Simulation summary

PET-MAD-S 1.6 (machine-learned potential) predicts that the (0001) surface of Rh7Pt2 in P-31m (19.8 Å film) has an E_surf of 2.43 J/m2.
vdW-DF-C09 gives the (110) facet of La₄Pd₂Sn₅ in C2/m (4.3 Å thick film) an average DOS within approximately ±0.2 eV of the Fermi level of 0.897 states/eV per atom.
r²SCAN+D3(BJ) predicts that Bi substituting for Ga (BiGa) in Ta₂GaC MAX phase in P6₃/mmc (on 1 of 8 sublattice sites) has an average DOS within approximately ±0.4 eV of the Fermi level of 0.374 states/eV per atom.
r2SCAN gives a neutral Si vacancy (site 2 of 5) in GeSi8C3 in Pmm2 (48-atom cell) a maximum host-atom displacement of 0.509 Å.
HSE06 predicts that the (112̄0) facet of KZnSb in P6₃/mmc (6.7 Å thick film) has an average nearest-neighbour interatomic distance of 2.839 Å, a film thickness t from the outermost nuclear positions of 5.000 Å and a shortest interatomic contact of 2.495 Å.
HISS gives the (101̄0) facet of Y₄Ag₂ZnAl in R3̄m (7.3 Å thick film) a vacuum work function of 3.28 eV.
r2SCAN predicts that W substituting for Nb (WNb) in Rb₂NbSeCl₅ in I4mm (on 1 of 4 sublattice sites) has a substitution energy of 2.43 eV.
r²SCAN+SOC predicts that Au3Cu2Ge in P4/mmm has an average DOS within approximately ±0.4 eV of the Fermi level of 0.321 states/eV per atom.
r²SCAN+rVV10 gives Cu₃Pd₅Sn₃ in Cm a calculated VBM–CBM gap of 0.00 eV.
r2SCAN predicts that Al substituting for Ru (AlRu) in orthorhombic ruthenium diboride (on 1 of 8 sublattice sites) has a length of lattice vector a of 2.855 Å, a b of 4.643 Å, a lattice parameter c of 4.045 Å, an average distance from the impurity site to the 8 nearest atoms of 2.224 Å and a per-atom volume change ΔV/V0 of -0.281 %.
r2SCAN predicts that the (100) facet of YScInN₃ in P4/nmm (5.0 Å thick film) has an average nearest-neighbour interatomic distance of 2.201 Å, a film thickness t from the outermost nuclear positions of 3.262 Å and a shortest interatomic contact of 2.091 Å.
HSEsol gives Hg substituting for In (HgIn) in InFeB₂O₆ in R3̄ (on 1 of 7 sublattice sites) (remark: not the ground state) a calculated largest energy gap near the Fermi level of 2.425 eV, a total spin magnetic moment of the cell of 34 μ_B and a maximum local spin moment of 4.277 μ_B.